Calculated properties

* lone Co adatom at a square-microfaceted A step on Cu(111): DFT-PBEsol (remark: the same calculation in r2SCAN+rVV10 missed its lab check on barriers) E_a for hopping on the upper terrace 0.050 eV, migration barrier along the step bottom, by hopping 0.428 eV, interlayer hopping barrier E_a, upper step edge → lower terrace 0.781 eV, Ehrlich–Schwoebel barrier for hopping (step-descent saddle energy minus terrace saddle energy) 0.707 eV, interlayer diffusion barrier by the exchange (push-out) mechanism, from the upper step edge 0.289 eV, excess energy of the exchange-descent transition state over the terrace-diffusion transition state 0.215 eV
* one Cu adatom at the triangular-microfaceted B step of the Ru(0001) surface: r2SCAN+rVV10 (remark: this method missed its lab check on barriers; the slab's magnetism may be an artefact) E_a for hopping on the upper terrace 0.130 eV, migration barrier along the step bottom, by hopping 0.481 eV
* single Rh adatom at an Zn-substituted A-type step of Rh(111), with every second edge atom replaced by Zn: DFT-PBEsol (remark: the same calculation in r2SCAN+rVV10 missed its lab check on barriers; the added element's arrangement is assumed) E_a for hopping on the upper terrace 0.152 eV, migration barrier along the step bottom, by hopping 0.883 eV, interlayer hopping barrier E_a, upper step edge → lower terrace 1.070 eV, Ehrlich–Schwoebel barrier for hopping (step-descent saddle energy minus terrace saddle energy) 0.870 eV, interlayer diffusion barrier by the exchange (push-out) mechanism, from the upper step edge 0.221 eV, excess energy of the exchange-descent transition state over the terrace-diffusion transition state 0.021 eV
* single Ir adatom at an Mn-substituted A-type step of Ir(111), with every second edge atom replaced by Mn: DFT-PBEsol (remark: the same calculation in r2SCAN+rVV10 missed its lab check on barriers; the adatom is metastable, as it's lower once it enters or rearranges the surface; the added element's arrangement is assumed) E_a for hopping on the upper terrace 0.444 eV, migration barrier along the step bottom, by hopping 1.447 eV, interlayer hopping barrier E_a, upper step edge → lower terrace 0.855 eV, Ehrlich–Schwoebel barrier for hopping (step-descent saddle energy minus terrace saddle energy) 0.036 eV, interlayer diffusion barrier by the exchange (push-out) mechanism, from the upper step edge 0.098 eV, excess energy of the exchange-descent transition state over the terrace-diffusion transition state -0.720 eV